Task: estimate the DD-PBE0 on r2SCAN geometries result for one excess Co atom in hydrogenated a-SiCN at 39 at.% H (most stable site in each amorphous cell, cell-averaged) (remark: not checked against measurements; the glass is a bond-switching model; an electronic state is unsure; this method may prefer other sites).
Answer: charge-state transition level (0/-) referenced to the VBM 4.10 eV

Q: What does DFT (r2SCAN) give for interstitial Cd in diamond cubic Si (space group Fd-3m) (net spin 1 μB at charge +1 and 0 μB at charge 0, in a metastable form at charge 0) (remark: one charge is never the lowest (negative U); this method missed its lab check)?
A: The charge-state transition level (+/0) referenced to the VBM is 0.58 eV and the charge-state transition level (+/0) under the CBM is 0.20 eV.

Q: What does hybrid DFT (HSE06) give for Au at the Al position (Au(Al)) in wurtzite AlN (lowest formation energy configuration for each q) (remark: not checked against measurements)?
A: The charge-state transition level (-/2-) referenced to the VBM is 2.75 eV, the dε(-1/-2)/dP, referenced to the VBM is 9 meV/GPa and the pressure dependence of the (-1/-2) level depth below EC, d(EC − ET)/dP is 34 meV/GPa.

Q: What does HSEsol give for Au on Hf's site in monoclinic HfO2 (space group P21/c) (in its lowest form at each charge) (remark: not checked against measurements)?
A: The charge-state transition level (+/-) referenced to the VBM is 1.46 eV, the dε(+1/-1)/dP, referenced to the VBM is 17 meV/GPa and the pressure dependence of the (+1/-1) level depth below EC, d(EC − ET)/dP is -5 meV/GPa.

Q: What does DD-RSH-CAM give for interstitial H in beta-Ga2O3 (space group C2/m) (remark: a lower state may be missing; the host's gap may be too wide; this method missed its lab check)?
A: The charge-state transition level (+/-) referenced to the VBM is 5.54 eV and the charge-state transition level (+/-) under the CBM is 0.21 eV.

Q: What does G0W0@r2SCAN + r2SCAN relaxation energies give for interstitial Cl in CaF2 (space group Fm-3m) (remark: a lower state may be missing; the host's gap may be too narrow; not converged with the cell's size; not checked against measurements)?
A: The charge-state transition level (+/-) referenced to the VBM is 3.68 eV.

Q: What does DD-r2SCAN give for Sn at the In position adjacent to an O-site vacancy (Sn(In)–V(O)) in InGaZnO4 (space group P2/m, monoclinic) (ordered-cation model, In site coordinated by 6 O at 2.19 Å on average and O site by 3 In and 1 Zn at 2.12 Å on average, total magnetization 1 μB (q = +2) and 0 μB (q = +1)) (remark: one charge is never the lowest (negative U); the pair isn't bound at some charges)?
A: The charge-state transition level (2+/+) referenced to the VBM is 2.59 eV and the charge-state transition level (2+/+) under the CBM is 1.50 eV.

Q: What does DFT (r2SCAN) give for S at the O position (S(O)) in monoclinic ZrO2 (space group P21/c, monoclinic) (O site in a shell of 3 Zr, mean radius 2.09 Å, charge states +5 and +4 with net moments of 1 μB and 0 μB respectively, the +4 state being metastable) (remark: it has rearranged away from the named sites; one charge is never the lowest (negative U); an unsure charge correction; one charge would lose its carrier to a band; the host itself traps this carrier about as well; this method missed its lab check)?
A: The charge-state transition level (5+/4+) referenced to the VBM is -0.06 eV and the charge-state transition level (5+/4+) under the CBM is 4.22 eV.

Task: estimate the r2SCAN with HSE06 band edges + a polaron self-interaction correction result for La on Al's site in α-Al2O3 (space group R-3c) (remark: less sure for a partly filled d or f shell; the host's gap may be too narrow).
Answer: charge-state transition level (+/0) referenced to the VBM 1.50 eV and charge-state transition level (+/0) under the CBM 6.61 eV

Q: What does DFT (r2SCAN) give for O at the N position adjacent to a N-site vacancy (O(N)–V(N)) in β-Si3N4 (space group P63/m, hexagonal) (lowest formation energy configuration for each q) (remark: the pair may not be bound; its two charges lie on unlike sites or axes; not checked against measurements)?
A: The charge-state transition level (2+/0) referenced to the VBM is 1.39 eV, the dε(+2/0)/dP, referenced to the VBM is 5 meV/GPa and the pressure dependence of the (+2/0) level depth below EC, d(EC − ET)/dP is 9 meV/GPa.

Task: estimate the DD-RSH-CAM result for Ti at the Al position (Ti(Al)) in cubic AlSb (remark: spin-orbit coupling matters here, and is left out; less sure for a partly filled d or f shell; this method missed its lab check).
Answer: charge-state transition level (0/-) referenced to the VBM 0.83 eV and charge-state transition level (0/-) under the CBM 0.96 eV

Q: What does hybrid DFT (HSE06) give for Mg at an interstitial site (Mg(i)) in Al7BN8 (space group Cm, monoclinic) (alloy with an ordered atomic arrangement) (remark: a lower state may be missing; the guest may have taken a host atom's site; the carriers may be the host's own; a charge may not be stable; the host's gap may be too narrow; this method missed its lab check)?
A: The charge-state transition level (2+/+) referenced to the VBM is 2.89 eV, the charge-state transition level (2+/+) under the CBM is 2.17 eV, the charge-state transition level (+/0) referenced to the VBM is 3.03 eV and the charge-state transition level (+/0) under the CBM is 2.03 eV.